We ran PBEsol on the (100) surface of WAl (space group P4/nmm) (13.0 Å film) and found that its N(E) within ~0.2 eV of EF is 0.535 states/eV per atom.
When the RuCoNi2(11-20) surface (space group R-3m) (3.8 Å thick film) is calculated with PBEsol, the N(E) within ~0.2 eV of EF is 1.666 states/eV per atom, the spin polarization near EF is -52.33 % and the largest local magnetic moment (spin contribution) is 1.947 μ_B.
We ran HSE03 on the NbRu3(100) surface (space group I4/mmm) (5.8 Å thick film) and found that its N(E) within ~0.2 eV of EF is 1.029 states/eV per atom.
We ran r2SCAN on the (100) surface of LaIrGa3 (space group I4mm) (6.4 Å film) (remark: doubtful) and found that its N(E) within ~0.2 eV of EF is 0.646 states/eV per atom.
We ran PBEsol on the LaZn2In(001) surface (space group Pmma) (7.7 Å thick film) (remark: doubtful) and found that its N(E) within ~0.2 eV of EF is 0.692 states/eV per atom.
When the LaNi2Zn5(010) surface (space group Immm) (10.8 Å thick film) is calculated with BLYP, the N(E) within ~0.2 eV of EF is 0.517 states/eV per atom.
When the (10-10) surface of ScPt2Zn (space group P63/mmc) (11.1 Å film) is calculated with HSE06, the N(E) within ~0.2 eV of EF is 0.394 states/eV per atom.
We ran r2SCAN on Cs2HgBr (space group Cmcm) and found that its N(E) within ~0.2 eV of EF is 0.495 states/eV per atom.
When the (001) surface of Sc2GaSn3 (space group I41/amd) (15.1 Å film) is calculated with r²SCAN+D3(BJ), the N(E) within ~0.2 eV of EF is 0.482 states/eV per atom.
When the CrPd2Au6(010) surface (space group C2/m) (7.9 Å thick film) is calculated with HSE06 (remark: not the ground state), the N(E) within ~0.2 eV of EF is 0.237 states/eV per atom, the spin polarization near EF is 22.64 % and the largest local magnetic moment (spin contribution) is 4.234 μ_B.
We ran HSE06 on the Ru3RhAl4(110) surface (space group P4/mmm) (10.5 Å thick film) and found that its N(E) within ~0.2 eV of EF is 0.523 states/eV per atom.
We ran HSE06 on the (010) surface of PtPdTeSe3 (space group Pc) (6.0 Å film) and found that its N(E) within ~0.2 eV of EF is 0.242 states/eV per atom.